DFT results

[r²SCAN+rVV10] a-HfO2 with OH coverage of 6.7 nm⁻², surface O atom (bonded to H and Hf, and to Zr of the adsorbate; accepting an H bond from O; 1.7 Å below the adsorbate-free surface's top heavy atom) beside the adsorbed product of the step O-H* + ZrCp(NMe2)3 → O-Zr(C5H5)(NMe2)2* + HNMe2, coverage 0.84 × 10¹⁴ cm⁻² (remark: one small patch, and a learned potential made the glass; the product may have lower forms): bond length O-H = 0.97 Å, bond length O-Hf = 2.16 Å, bond length O-Zr (to the adsorbate) = 2.43 Å, hydrogen-bond length from H to its acceptor (accepted from O) = 1.95 Å
[r²SCAN+rVV10] 4H-SiC(0001), with one OH on each top Si atom, surface O atom (bonded to H and Si, and to Al of the adsorbate; donating an H bond to O; 0.1 Å above the adsorbate-free surface's top heavy atom) beside intact adsorbed AlMe2(OiPr), coverage 1.02 per nm² (remark: an idealized termination): bond length O-H = 1.01 Å, bond length O-Si = 1.72 Å, bond length O-Al (to the adsorbate) = 1.93 Å, hydrogen-bond length from H to its acceptor (donated to O) = 1.64 Å
[r²SCAN+rVV10] amorphous SiO2 with 4.1 OH per nm², surface O atom (bonded to H and Si, and to Hf of the adsorbate; 0.6 Å below the adsorbate-free surface's top heavy atom) beside intact adsorbed Hf(OEt)4, coverage 0.34 per nm² (remark: one small patch, and a learned potential made the glass; the surface is metastable, as it has a lower form; at best metastable, as a reacted form is lower): bond length O-H = 0.97 Å, bond length O-Si = 1.65 Å, bond length O-Hf (to the adsorbate) = 2.37 Å
[r²SCAN+rVV10] clean Si0.5Ge0.5(100)-p(2×2) with buckled dimers, O atom (in OH; bonded to H, and to Si and Ge of the surface) of reacted H2O2 (split into OH (on Ge and Si) and OH (on Si)), coverage 0.82 × 10¹⁴ cm⁻² (remark: one random arrangement of the alloy; other products may be lower): bond length O-H = 0.97 Å, bond length O-Si (to the surface) = 1.73 Å, bond length O-Ge (to the surface) = 2.14 Å, height above the adsorbate-free surface's top heavy atom = 0.4 Å
[r²SCAN+rVV10] hydroxyl-terminated bixbyite In2O3(111) with 3.4 bridging OH groups per square nanometer, surface O atom (bonded to H and In, and to Hf of the adsorbate; 0.5 Å above the adsorbate-free surface's top heavy atom) beside reacted Hf(NMe2)4 (turned into C8H25HfN4 (with H from the slab, on In and O)), coverage 0.56 × 10¹⁴ cm⁻² (remark: other products may be lower): bond length O-H = 0.96 Å, bond length O-In = 2.26 Å, bond length O-Hf (to the adsorbate) = 2.22 Å
[r²SCAN+rVV10] hydroxylated rutile SnO2(110) with 4.7 terminal and 4.7 bridging OH per nm², surface O atom (bonded to H and Sn, and to Ga of the adsorbate; 0.1 Å above the adsorbate-free surface's top heavy atom; one of 2 alike) beside the adsorbed product of the step O-H* + O-GaEt2* → (O)2GaEt* + C2H6 (earlier: GaEt3 binds at O-H and loses Et as C2H6), coverage 0.78 × 10¹⁴ cm⁻² (remark: the product may have lower forms): bond length O-H = 0.97 Å, bond length O-Sn = 2.08 Å, bond length O-Ga (to the adsorbate) = 2.04 Å
[r²SCAN+rVV10] OH- and H-passivated Si(100)-2×1 (one of each per dimer, OH lining one side of the row and H the other), surface O atom (bonded to H and Si, and to Si of the adsorbate; donating an H bond to O; level with the adsorbate-free surface's top heavy atom) beside intact adsorbed SiCl2, coverage 0.85 × 10¹⁴ cm⁻² (remark: the surface is metastable, as it has a lower form; at best metastable, as a reacted form is lower): bond length O-H = 0.99 Å, bond length O-Si = 1.77 Å, bond length O-Si (to the adsorbate) = 1.88 Å, hydrogen-bond length from H to its acceptor (donated to O) = 1.80 Å
[r²SCAN+rVV10] hydroxylated α-Al2O3(0001), with 15.3 bridging OH per nm², surface O atom (bonded to H and Al, and to Nb of the adsorbate; donating an H bond to O; 0.8 Å above the adsorbate-free surface's top heavy atom) beside intact adsorbed NbCl5, coverage 0.73 per nm² (remark: a bond of the surface opens): bond length O-H = 1.00 Å, bond length O-Al = 2.17 Å, bond length O-Nb (to the adsorbate) = 2.05 Å, hydrogen-bond length from H to its acceptor (donated to O) = 1.76 Å
[r²SCAN+rVV10] hydroxylated (010) surface of β-Ga2O3 with OH densities of 5.8 nm⁻² (terminal) and 5.8 nm⁻² (bridging), O atom (in CH4GaO; bonded to H and Ga, and to Ga of the surface; accepting an H bond from O) of the adsorbed product of the step O-GaMe2* + H2O → O-GaMe(OH)* + CH4 (earlier: GaMe3 binds at O-H and loses Me as CH4), coverage 0.73 × 10¹⁴ cm⁻² (remark: the product may have lower forms): bond length O-H = 0.96 Å, bond length O-Ga = 1.92 Å, bond length O-Ga (to the surface) = 2.09 Å, hydrogen-bond length from H to its acceptor (accepted from O) = 1.84 Å, height above the adsorbate-free surface's top heavy atom = -0.4 Å